Calculated properties

formula, symmetry, system, functional, result
BiIn3S6, P21/m, -, "AMSET without the carriers' screening of phonons (r2SCAN's bands fitted to HSE06's, with spin-orbit coupling)", "μh (AMSET, 900 K) 0.0 cm² V⁻¹ s⁻¹; AMSET power factor S²σ at optimal hole doping at 900 K 1.8 μW/(cm K²); S (AMSET, p = 10¹⁹ cm⁻³, T = 900 K) 577 μV/K; p-type zT_max at 900 K for an assumed κ_lat 0.15; AMSET hole mobility along the second-best axis at 900 K 0.0 cm² V⁻¹ s⁻¹; inverse hole lifetime due to polar phonons in the impurity-free crystal at 900 K 1064.0 per ps"
MgTeO4, P2/c, -, "AMSET without the carriers' screening of phonons (r2SCAN's bands fitted to HSE06's, with spin-orbit coupling)", "μh (AMSET, 900 K) 0.0 cm² V⁻¹ s⁻¹; AMSET power factor S²σ at optimal hole doping at 900 K 2.2 μW/(cm K²); S (AMSET, p = 10¹⁹ cm⁻³, T = 900 K) 621 μV/K; p-type zT_max at 900 K for an assumed κ_lat 0.19; AMSET hole mobility along the second-best axis at 900 K 0.0 cm² V⁻¹ s⁻¹; inverse hole lifetime due to polar phonons in the impurity-free crystal at 900 K 1147.6 per ps"
CuSe3Br, Pmna, -, "AMSET without the carriers' screening of phonons (r2SCAN's bands fitted to HSE06's, with spin-orbit coupling)", "μh (AMSET, 900 K) 3 cm² V⁻¹ s⁻¹; AMSET power factor S²σ at optimal hole doping at 900 K 5.5 μW/(cm K²); S (AMSET, p = 10¹⁹ cm⁻³, T = 900 K) 482 μV/K; p-type zT_max at 900 K for an assumed κ_lat 0.40; AMSET hole mobility along the second-best axis at 900 K 2 cm² V⁻¹ s⁻¹; inverse hole lifetime due to polar phonons in the impurity-free crystal at 900 K 291.6 per ps"
Cs2SnF6 (cesium hexafluorostannate(IV)), P-3m1, -, "AMSET without the carriers' screening of phonons (r2SCAN's bands fitted to HSE06's, with spin-orbit coupling)", "μh (AMSET, 900 K) 0.0 cm² V⁻¹ s⁻¹; AMSET power factor S²σ at optimal hole doping at 900 K 0.1 μW/(cm K²); S (AMSET, p = 10¹⁹ cm⁻³, T = 900 K) 763 μV/K; p-type zT_max at 900 K for an assumed κ_lat 0.00; AMSET hole mobility along the second-best axis at 900 K 0.0 cm² V⁻¹ s⁻¹; inverse hole lifetime due to polar phonons in the impurity-free crystal at 900 K 6480.2 per ps"
ordered ZnSe0.8S0.2, I-4, "temperature: 900, carriers: holes, doping: 19", "AMSET, without screening, in r2SCAN with spin-orbit coupling", "μh (AMSET, 900 K) 7 cm² V⁻¹ s⁻¹; S (AMSET, p = 10¹⁹ cm⁻³, T = 900 K) 488 μV/K; AMSET power factor S²σ at optimal hole doping at 900 K 14.8 μW/(cm K²)"
scheelite-type barium tungsten oxide, I41/a, -, "AMSET without the carriers' screening of phonons (r2SCAN's bands fitted to HSE06's, with spin-orbit coupling)", "μh (AMSET, 900 K) 0.0 cm² V⁻¹ s⁻¹; AMSET power factor S²σ at optimal hole doping at 900 K 1.2 μW/(cm K²); S (AMSET, p = 10¹⁹ cm⁻³, T = 900 K) 663 μV/K; p-type zT_max at 900 K for an assumed κ_lat 0.10; AMSET hole mobility along the second-best axis at 900 K 0.0 cm² V⁻¹ s⁻¹; inverse hole lifetime due to polar phonons in the impurity-free crystal at 900 K 1584.6 per ps"
BaCu2GeSe4, P3121, -, "AMSET without the carriers' screening of phonons (r2SCAN's bands fitted to HSE06's, with spin-orbit coupling)", "μh (AMSET, 900 K) 7 cm² V⁻¹ s⁻¹; AMSET power factor S²σ at optimal hole doping at 900 K 6.1 μW/(cm K²); S (AMSET, p = 10¹⁹ cm⁻³, T = 900 K) 434 μV/K; p-type zT_max at 900 K for an assumed κ_lat 0.45; AMSET hole mobility along the second-best axis at 900 K 9 cm² V⁻¹ s⁻¹; inverse hole lifetime due to polar phonons in the impurity-free crystal at 900 K 191.6 per ps"
Cu2SnBr6, R-3, -, "AMSET without the carriers' screening of phonons (r2SCAN's bands fitted to HSE06's, with spin-orbit coupling)", "μh (AMSET, 900 K) 1 cm² V⁻¹ s⁻¹; AMSET power factor S²σ at optimal hole doping at 900 K 5.6 μW/(cm K²); S (AMSET, p = 10¹⁹ cm⁻³, T = 900 K) 625 μV/K; p-type zT_max at 900 K for an assumed κ_lat 0.45; AMSET hole mobility along the second-best axis at 900 K 1 cm² V⁻¹ s⁻¹; inverse hole lifetime due to polar phonons in the impurity-free crystal at 900 K 443.9 per ps"
ordered MgSiAs0.5P1.5, C2, -, "AMSET without the carriers' screening of phonons (r2SCAN's bands fitted to HSE06's, with spin-orbit coupling)", "μh (AMSET, 900 K) 11 cm² V⁻¹ s⁻¹; S (AMSET, p = 10¹⁹ cm⁻³, T = 900 K) 494 μV/K; AMSET hole mobility along the second-best axis at 900 K 11 cm² V⁻¹ s⁻¹; inverse hole lifetime due to polar phonons in the impurity-free crystal at 900 K 130.2 per ps; Fröhlich scattering fraction for holes in the impurity-free crystal at 900 K 83 %; thermoelectric power factor (PF) anisotropy ratio, best/worst axis, with hole doping optimized for the best axis (AMSET, T = 900 K) 1.2"
LaBiSe3, Cmcm, -, "AMSET without the carriers' screening of phonons (r2SCAN's bands fitted to HSE06's, with spin-orbit coupling)", "μh (AMSET, 900 K) 20 cm² V⁻¹ s⁻¹; AMSET power factor S²σ at optimal hole doping at 900 K 7.3 μW/(cm K²); S (AMSET, p = 10¹⁹ cm⁻³, T = 900 K) 279 μV/K; p-type zT_max at 900 K for an assumed κ_lat 0.35; AMSET hole mobility along the second-best axis at 900 K 21 cm² V⁻¹ s⁻¹; inverse hole lifetime due to polar phonons in the impurity-free crystal at 900 K 254.1 per ps"
Zn2PbSiAs4, I-4, "temperature: 900, bands: hse06, carriers: holes, doping: 19", "AMSET without the carriers' screening of phonons (r2SCAN's bands fitted to HSE06's, with spin-orbit coupling)", "μh (AMSET, 900 K) 80 cm² V⁻¹ s⁻¹; AMSET hole mobility along the second-best axis at 900 K 83 cm² V⁻¹ s⁻¹; Fröhlich scattering fraction for holes in the impurity-free crystal at 900 K 85 %; inverse hole lifetime due to polar phonons in the impurity-free crystal at 900 K 38.4 per ps; μh (p = 10¹⁹ cm⁻³, 900 K, AMSET) 64 cm² V⁻¹ s⁻¹; σ (p = 10¹⁹ cm⁻³, 900 K, AMSET) 104 S/cm"
Ba2ZnSb2, Ibam, -, "AMSET without the carriers' screening of phonons (r2SCAN's bands fitted to HSE06's, with spin-orbit coupling)", "μh (AMSET, 900 K) 13 cm² V⁻¹ s⁻¹; AMSET power factor S²σ at optimal hole doping at 900 K 12.4 μW/(cm K²); S (AMSET, p = 10¹⁹ cm⁻³, T = 900 K) 377 μV/K; p-type zT_max at 900 K for an assumed κ_lat 0.71; AMSET hole mobility along the second-best axis at 900 K 13 cm² V⁻¹ s⁻¹; inverse hole lifetime due to polar phonons in the impurity-free crystal at 900 K 222.4 per ps"
Sr3SbBO3, P63/mmc, -, "AMSET without the carriers' screening of phonons (r2SCAN's bands fitted to HSE06's, with spin-orbit coupling)", "μh (AMSET, 900 K) 1 cm² V⁻¹ s⁻¹; AMSET power factor S²σ at optimal hole doping at 900 K 3.3 μW/(cm K²); S (AMSET, p = 10¹⁹ cm⁻³, T = 900 K) 589 μV/K; p-type zT_max at 900 K for an assumed κ_lat 0.27; AMSET hole mobility along the second-best axis at 900 K 1 cm² V⁻¹ s⁻¹; inverse hole lifetime due to polar phonons in the impurity-free crystal at 900 K 927.2 per ps"
HfGeO3, R-3, -, "AMSET without the carriers' screening of phonons (r2SCAN's bands fitted to HSE06's, with spin-orbit coupling)", "μh (AMSET, 900 K) 4 cm² V⁻¹ s⁻¹; AMSET power factor S²σ at optimal hole doping at 900 K 2.3 μW/(cm K²); S (AMSET, p = 10¹⁹ cm⁻³, T = 900 K) 367 μV/K; p-type zT_max at 900 K for an assumed κ_lat 0.18; AMSET hole mobility along the second-best axis at 900 K 5 cm² V⁻¹ s⁻¹; inverse hole lifetime due to polar phonons in the impurity-free crystal at 900 K 484.5 per ps"
CuHg2AlTe4, I-4, "temperature: 900, bands: hse06, carriers: holes, doping: 19", "AMSET without the carriers' screening of phonons (r2SCAN's bands fitted to HSE06's, with spin-orbit coupling)", "μh (AMSET, 900 K) 21 cm² V⁻¹ s⁻¹; AMSET hole mobility along the second-best axis at 900 K 20 cm² V⁻¹ s⁻¹; Fröhlich scattering fraction for holes in the impurity-free crystal at 900 K 94 %; inverse hole lifetime due to polar phonons in the impurity-free crystal at 900 K 144.5 per ps; μh (p = 10¹⁹ cm⁻³, 900 K, AMSET) 20 cm² V⁻¹ s⁻¹; σ (p = 10¹⁹ cm⁻³, 900 K, AMSET) 32 S/cm"
chalcopyrite zinc silicon diarsenide, -, -, "AMSET without the carriers' screening of phonons (r2SCAN's bands fitted to HSE06's, with spin-orbit coupling)", "μh (AMSET, 900 K) 67 cm² V⁻¹ s⁻¹; AMSET power factor S²σ at optimal hole doping at 900 K 54.2 μW/(cm K²); S (AMSET, p = 10¹⁹ cm⁻³, T = 900 K) 440 μV/K; p-type zT_max at 900 K for an assumed κ_lat 1.72; AMSET hole mobility along the second-best axis at 900 K 63 cm² V⁻¹ s⁻¹; inverse hole lifetime due to polar phonons in the impurity-free crystal at 900 K 45.7 per ps"
AgZn3GaS5, P1, -, "AMSET without the carriers' screening of phonons (r2SCAN's bands fitted to HSE06's, with spin-orbit coupling)", "μh (AMSET, 900 K) 2 cm² V⁻¹ s⁻¹; AMSET power factor S²σ at optimal hole doping at 900 K 4.8 μW/(cm K²); S (AMSET, p = 10¹⁹ cm⁻³, T = 900 K) 530 μV/K; p-type zT_max at 900 K for an assumed κ_lat 0.38; AMSET hole mobility along the second-best axis at 900 K 2 cm² V⁻¹ s⁻¹; inverse hole lifetime due to polar phonons in the impurity-free crystal at 900 K 383.9 per ps"
TeSe3O, P1, -, "AMSET without the carriers' screening of phonons (r2SCAN's bands fitted to HSE06's, with spin-orbit coupling)", "μh (AMSET, 900 K) 3 cm² V⁻¹ s⁻¹; AMSET power factor S²σ at optimal hole doping at 900 K 2.9 μW/(cm K²); S (AMSET, p = 10¹⁹ cm⁻³, T = 900 K) 449 μV/K; p-type zT_max at 900 K for an assumed κ_lat 0.24; AMSET hole mobility along the second-best axis at 900 K 2 cm² V⁻¹ s⁻¹; inverse hole lifetime due to polar phonons in the impurity-free crystal at 900 K 489.0 per ps"
NbI2Cl2, Immm, "temperature: 900, bands: hse06, carriers: holes, doping: 19", "AMSET without the carriers' screening of phonons (r2SCAN's bands fitted to HSE06's, without spin-orbit coupling)", "μh (AMSET, 900 K) 0.0 cm² V⁻¹ s⁻¹; AMSET hole mobility along the second-best axis at 900 K 0.0 cm² V⁻¹ s⁻¹; Fröhlich scattering fraction for holes in the impurity-free crystal at 900 K 94 %; inverse hole lifetime due to polar phonons in the impurity-free crystal at 900 K 784.8 per ps; μh (p = 10¹⁹ cm⁻³, 900 K, AMSET) 0.0 cm² V⁻¹ s⁻¹; σ (p = 10¹⁹ cm⁻³, 900 K, AMSET) 0.00 S/cm"
ordered CuGaTe0.5Se1.5, C2, "temperature: 900, bands: hse06, carriers: holes, doping: 19", "AMSET without the carriers' screening of phonons (r2SCAN's bands fitted to HSE06's, without spin-orbit coupling)", "μh (AMSET, 900 K) 24 cm² V⁻¹ s⁻¹; AMSET hole mobility along the second-best axis at 900 K 23 cm² V⁻¹ s⁻¹; Fröhlich scattering fraction for holes in the impurity-free crystal at 900 K 90 %; inverse hole lifetime due to polar phonons in the impurity-free crystal at 900 K 97.8 per ps; μh (p = 10¹⁹ cm⁻³, 900 K, AMSET) 20 cm² V⁻¹ s⁻¹; σ (p = 10¹⁹ cm⁻³, 900 K, AMSET) 31 S/cm"
RbCaAs, P63/mmc, "temperature: 900, bands: hse06, carriers: holes, doping: 19", "AMSET without the carriers' screening of phonons (r2SCAN's bands fitted to HSE06's, with spin-orbit coupling)", "μh (AMSET, 900 K) 18 cm² V⁻¹ s⁻¹; AMSET hole mobility along the second-best axis at 900 K 10 cm² V⁻¹ s⁻¹; Fröhlich scattering fraction for holes in the impurity-free crystal at 900 K 99 %; inverse hole lifetime due to polar phonons in the impurity-free crystal at 900 K 336.9 per ps; μh (p = 10¹⁹ cm⁻³, 900 K, AMSET) 17 cm² V⁻¹ s⁻¹; σ (p = 10¹⁹ cm⁻³, 900 K, AMSET) 27 S/cm"
ordered Mg0.25Zn0.75Te, I-42m, -, "AMSET without the carriers' screening of phonons (r2SCAN's bands fitted to HSE06's, with spin-orbit coupling)", "μh (AMSET, 900 K) 16 cm² V⁻¹ s⁻¹; AMSET power factor S²σ at optimal hole doping at 900 K 16.1 μW/(cm K²); S (AMSET, p = 10¹⁹ cm⁻³, T = 900 K) 439 μV/K; p-type zT_max at 900 K for an assumed κ_lat 0.84; AMSET hole mobility along the second-best axis at 900 K 15 cm² V⁻¹ s⁻¹; inverse hole lifetime due to polar phonons in the impurity-free crystal at 900 K 162.6 per ps"
ordered Mg0.25Zn0.75O, Cm, -, "AMSET without the carriers' screening of phonons (r2SCAN's bands fitted to HSE06's, with spin-orbit coupling)", "μh (AMSET, 900 K) 1 cm² V⁻¹ s⁻¹; AMSET power factor S²σ at optimal hole doping at 900 K 6.5 μW/(cm K²); S (AMSET, p = 10¹⁹ cm⁻³, T = 900 K) 602 μV/K; p-type zT_max at 900 K for an assumed κ_lat 0.48; AMSET hole mobility along the second-best axis at 900 K 1 cm² V⁻¹ s⁻¹; inverse hole lifetime due to polar phonons in the impurity-free crystal at 900 K 625.1 per ps"
cubic antiperovskite Mg3SbN, -, -, "AMSET without the carriers' screening of phonons (r2SCAN's bands fitted to HSE06's, with spin-orbit coupling)", "μh (AMSET, 900 K) 20 cm² V⁻¹ s⁻¹; AMSET power factor S²σ at optimal hole doping at 900 K 12.7 μW/(cm K²); S (AMSET, p = 10¹⁹ cm⁻³, T = 900 K) 381 μV/K; p-type zT_max at 900 K for an assumed κ_lat 0.67; AMSET hole mobility along the second-best axis at 900 K 20 cm² V⁻¹ s⁻¹; inverse hole lifetime due to polar phonons in the impurity-free crystal at 900 K 187.4 per ps"
In4(P2S6)3, P21/c, -, "AMSET without the carriers' screening of phonons (r2SCAN's bands fitted to HSE06's, with spin-orbit coupling)", "μh (AMSET, 900 K) 1 cm² V⁻¹ s⁻¹; AMSET power factor S²σ at optimal hole doping at 900 K 1.7 μW/(cm K²); S (AMSET, p = 10¹⁹ cm⁻³, T = 900 K) 490 μV/K; p-type zT_max at 900 K for an assumed κ_lat 0.15; AMSET hole mobility along the second-best axis at 900 K 1 cm² V⁻¹ s⁻¹; inverse hole lifetime due to polar phonons in the impurity-free crystal at 900 K 604.1 per ps"
Zn2PBr, I-42d, -, "AMSET without the carriers' screening of phonons (r2SCAN's bands fitted to HSE06's, with spin-orbit coupling)", "μh (AMSET, 900 K) 2 cm² V⁻¹ s⁻¹; AMSET power factor S²σ at optimal hole doping at 900 K 5.5 μW/(cm K²); S (AMSET, p = 10¹⁹ cm⁻³, T = 900 K) 559 μV/K; p-type zT_max at 900 K for an assumed κ_lat 0.43; AMSET hole mobility along the second-best axis at 900 K 2 cm² V⁻¹ s⁻¹; inverse hole lifetime due to polar phonons in the impurity-free crystal at 900 K 768.2 per ps"
ZrGe2O6, P42/mnm, "temperature: 900, bands: hse06, carriers: holes, doping: 19", "AMSET without the carriers' screening of phonons (r2SCAN's bands fitted to HSE06's, with spin-orbit coupling)", "μh (AMSET, 900 K) 1 cm² V⁻¹ s⁻¹; AMSET hole mobility along the second-best axis at 900 K 1 cm² V⁻¹ s⁻¹; Fröhlich scattering fraction for holes in the impurity-free crystal at 900 K 100 %; inverse hole lifetime due to polar phonons in the impurity-free crystal at 900 K 909.1 per ps; μh (p = 10¹⁹ cm⁻³, 900 K, AMSET) 1 cm² V⁻¹ s⁻¹; σ (p = 10¹⁹ cm⁻³, 900 K, AMSET) 2 S/cm"
AgCd2GaTe4, I-42m, "temperature: 900, bands: hse06, carriers: holes, doping: 19", "AMSET without the carriers' screening of phonons (r2SCAN's bands fitted to HSE06's, with spin-orbit coupling)", "μh (AMSET, 900 K) 21 cm² V⁻¹ s⁻¹; AMSET hole mobility along the second-best axis at 900 K 20 cm² V⁻¹ s⁻¹; Fröhlich scattering fraction for holes in the impurity-free crystal at 900 K 90 %; inverse hole lifetime due to polar phonons in the impurity-free crystal at 900 K 130.6 per ps; μh (p = 10¹⁹ cm⁻³, 900 K, AMSET) 19 cm² V⁻¹ s⁻¹; σ (p = 10¹⁹ cm⁻³, 900 K, AMSET) 30 S/cm"
ZnAlAsSe, Pmn21, "temperature: 900, bands: hse06, carriers: holes, doping: 19", "AMSET without the carriers' screening of phonons (r2SCAN's bands fitted to HSE06's, with spin-orbit coupling)", "μh (AMSET, 900 K) 12 cm² V⁻¹ s⁻¹; AMSET hole mobility along the second-best axis at 900 K 10 cm² V⁻¹ s⁻¹; Fröhlich scattering fraction for holes in the impurity-free crystal at 900 K 94 %; inverse hole lifetime due to polar phonons in the impurity-free crystal at 900 K 195.4 per ps; μh (p = 10¹⁹ cm⁻³, 900 K, AMSET) 10 cm² V⁻¹ s⁻¹; σ (p = 10¹⁹ cm⁻³, 900 K, AMSET) 16 S/cm"
half-Heusler TiPtGe, F-43m, "temperature: 900, carriers: holes, doping: 19", "AMSET, without screening, in r2SCAN with spin-orbit coupling", "μh (AMSET, 900 K) 16 cm² V⁻¹ s⁻¹; S (AMSET, p = 10¹⁹ cm⁻³, T = 900 K) 547 μV/K; AMSET power factor S²σ at optimal hole doping at 900 K 52.3 μW/(cm K²)"
Rb4CdCl6, R-3c, -, "AMSET without the carriers' screening of phonons (r2SCAN's bands fitted to HSE06's, with spin-orbit coupling)", "μh (AMSET, 900 K) 0.0 cm² V⁻¹ s⁻¹; AMSET power factor S²σ at optimal hole doping at 900 K 0.2 μW/(cm K²); S (AMSET, p = 10¹⁹ cm⁻³, T = 900 K) 644 μV/K; p-type zT_max at 900 K for an assumed κ_lat 0.02; AMSET hole mobility along the second-best axis at 900 K 0.0 cm² V⁻¹ s⁻¹; inverse hole lifetime due to polar phonons in the impurity-free crystal at 900 K 3439.5 per ps"
Mg3WN4, Pmn21, -, "AMSET without the carriers' screening of phonons (r2SCAN's bands fitted to HSE06's, with spin-orbit coupling)", "μh (AMSET, 900 K) 1 cm² V⁻¹ s⁻¹; AMSET power factor S²σ at optimal hole doping at 900 K 4.3 μW/(cm K²); S (AMSET, p = 10¹⁹ cm⁻³, T = 900 K) 630 μV/K; p-type zT_max at 900 K for an assumed κ_lat 0.36; AMSET hole mobility along the second-best axis at 900 K 0.0 cm² V⁻¹ s⁻¹; inverse hole lifetime due to polar phonons in the impurity-free crystal at 900 K 503.5 per ps"